First-principles data

optB88-vdW//r²SCAN+rVV10 predicts that the reaction Hf(MeCp)2Me(OMe) → C14H19HfO* + H* (by C-H scission; Hf(MeCp)2Me(OMe) = methoxo(methyl)bis(methylcyclopentadienyl)hafnium) at a full inhibitor layer of butanethiol (bound by BuSH → C4H9S* + ½ H2; 5.7 per nm²) on clean Ru(0001) (1.57 nm² cell) (remark: not checked against measurements; a surface atom is drawn up, over an unknown barrier; from a constrained structure, not a true saddle; the inhibitors move aside, over an unknown barrier) has a TS energy relative to separated reactants of 5.89 eV, a transition-state energy relative to the adsorbed state of 6.72 eV and a ΔE_TS = E_TS(with inhibitor) − E_TS(without inhibitor), best site on each surface of 7.46 eV.
PBEsol ΔSCF on HSE06 geometries predicts that a Ga atom (bonded to 6 O at 1.87 to 2.28 Å; 3.1 Å from the defect's centre; at the interface) at an O vacancy (charge 0; 2.8 Å into the amorphous In3GaZn2O8 from the interface) in a stack of amorphous Al2O3/amorphous In3GaZn2O8 heterostructure (remark: atoms' shifts narrowly missed their lab check; one small model of the interface; includes a wider rearrangement of the stack; not converged with the cell's size) has a Ga 2p core-level shift (CLS) referenced to the same atom in the defect-free cell of 0.29 eV and a Ga 2p ΔBE, initial-state part (with defect minus without, same atom) of 0.27 eV.
RPBE//r²SCAN+rVV10 gives the reaction O-H* + AlMe2(OiPr) → O-AlMe(OiPr)* + CH4 (first ligand exchange) on OH-covered a-HfO2 with 6.7 OH nm⁻² (1.19 nm² cell) (remark: not checked against measurements; one patch of a glass that a learned potential made) an adsorption energy prior to reaction, negative for binding of -0.49 eV, an E_rxn (separated products vs. separated reactants) of -1.57 eV, a reaction energy for the lowest-energy site found, between separated reactants and separated products of -2.21 eV, a pre-desorption reaction energy, from separated reactants to adsorbed products of -1.26 eV and a desorption energy E_des (gaseous product) of -0.31 eV.
HSE06 gives ruthenium at the zinc position (Ru_Zn) in ZnO (charge +3, spin 1/2, about Cs symmetry, nucleus: Ru with 5 O at 1.77 to 2.08 Å, part of the defect and with the most spin) a Voronoi spin population of the atom of 0.718 electrons, an integrated s spin density inside the atomic PAW sphere of 0.003 electrons, an atomic p spin population ρ_p (PAW sphere) of -0.001 electrons and an integrated d spin density inside the atomic PAW sphere of 0.705 electrons.
r²SCAN gives the vacancy–indium complex (Vac_Ga–In_Ga) in monoclinic Ga2O3 (in its lowest form at each charge) (remark: not checked against measurements) a double acceptor level (−1/−2) above E_v of 1.23 eV, a rate of change with pressure of E_T − E_V for the (-1/-2) level of 16 meV/GPa and a rate of change with pressure of E_C − E_T for the (-1/-2) level of 29 meV/GPa.
r²SCAN gives Re at the coincidence interface of Mo(110) with N-terminated TiN(111) (substituting for Mo 2.9 Å from the interface plane, one solute atom per 0.98 nm², matched at 14:13 surface cells, rotated by 0.8°, TiN strained by 0.2% and -2.7%) (remark: not checked against measurements; an idealized interface, with no sites tried inside the TiN) a segregation energy relative to a substitutional site in bulk Mo (negative = favorable segregation) of -0.21 eV.
ωB97X-D3(BJ) predicts that gaseous SiCl4(PMe3) (name: tetrachloro(trimethylphosphine)silicon) has a smallest silicon–chlorine internuclear separation (central atom to ligand) of 2.095 Å, a longest centre–ligand distance r_max(Si–Cl) of 2.104 Å, a silicon–phosphorus distance of 2.369 Å, a smallest Cl–Si–Cl bond angle of 94 °, a maximum Cl–Si–Cl valence angle of 119 ° and a smallest ∠(Cl–Si–P) of 85 °.
r²SCAN predicts that a Zn atom (neighbours O at 1.89, 1.92 and 1.97 Å; nearest metal Ga at 2.91 Å; 2.0 Å from the defect) at an O vacancy holding one H (charge 0; as H on metal; the missing O was bonded to 2 Ga and 1 Zn; nearest metals Ga at 1.8 Å, Zn at 2.0 Å, Ga at 2.2 Å, Ga at 2.6 Å and Ga at 2.8 Å) in amorphous Ga-Zn oxide (Ga:Zn = 5:1) (remark: not checked against measurements; a learned potential made the glass; the isotropic part lacks core polarization; this form is never the stable one in HSE06) has an A_iso(⁶⁷Zn) of 141 MHz, a principal ⁶⁷Zn HFCC (smallest in magnitude) of 134 MHz, a principal value of A(⁶⁷Zn) with the second-largest magnitude of 134 MHz and a principal value of A(⁶⁷Zn) with the largest magnitude of 156 MHz.